First-principles data

YLu3Ni16Cd4 [P-43m]; MACE-MPA-0 (machine-learned potential); bulk modulus B 130 GPa
monoclinic Zr₆CN₄O [C2]; DFT (PBEsol); bulk modulus B 248 GPa
trigonal SnCsSbBr₆ [P312]; DFT (PBEsol); bulk modulus B 10 GPa
rhombohedral Co₇Ti₆ [R3̄m]; DFT (PBEsol); bulk modulus B 194 GPa
monoclinic W₂Ca₂N₅ [C2/m]; PET-MAD-S 1.6 (machine-learned potential); bulk modulus B 129 GPa
tetragonal AlAgLa₄ [P4/mmm]; MACE-MPA-0 (machine-learned potential); bulk modulus B 35 GPa
tetragonal BiHfMg [I4/mmm]; hybrid DFT (HSE06); bulk modulus B 66 GPa
Fe4CoPd2Ni [P4mm]; PET-OMat-S (machine-learned potential); bulk modulus B 143 GPa
monoclinic In₂Co₃O₈ [C2/m]; PET-OMat-S (machine-learned potential); bulk modulus B 165 GPa
monoclinic Al₃Cu₄Ir₃ [P2/m]; DFT (PBEsol); bulk modulus B 181 GPa
cubic Ni₄PtZr [F4̄3m]; DFT (r2SCAN); bulk modulus B 221 GPa
trigonal Os₂SrO₆ [P3̄1m]; DFT (PBEsol); bulk modulus B 100 GPa
orthorhombic ordered Cs₀.₅K₀.₂₅Rb₀.₂₅Mg₀.₅Cd₀.₅Sb [Fmm2]; BEEF-vdW; bulk modulus B 17 GPa
orthorhombic BaSrCdPBi [Cmc2₁]; PET-OMat-S (machine-learned potential); bulk modulus B 34 GPa
YNiAlGa [Cmc21]; MACE-MPA-0 (machine-learned potential); bulk modulus B 81 GPa
BaMgAg2In2 [P-3m1]; PET-OMat-S (machine-learned potential); bulk modulus B 40 GPa
orthorhombic Zr₂Hf₂SiC₂ [Cmcm]; PET-MAD-S 1.6 (machine-learned potential); bulk modulus B 157 GPa
Mo3Ge2Si4 [I4/mmm]; DFT (PBEsol); bulk modulus B 206 GPa
monoclinic ordered Ge₂Sn₂.₅Si₀.₅C₃ [Cm]; PET-MAD-S 1.6 (machine-learned potential); bulk modulus B 111 GPa
CaCoPdGe2 [I-4m2]; DFT (PBEsol); bulk modulus B 98 GPa
rhombohedral Ga₄CoRu₂Sc [R3̄m]; PET-OMat-S (machine-learned potential); bulk modulus B 133 GPa
trigonal CuCoRhIr [P3m1]; DFT (r2SCAN); bulk modulus B 243 GPa
CoPt2Ni4 [R3m]; EAM (force field); bulk modulus B 183 GPa
tetragonal ordered Hf₀.₅Zr₀.₅NbSi [I4mm]; DFT (PBEsol); bulk modulus B 164 GPa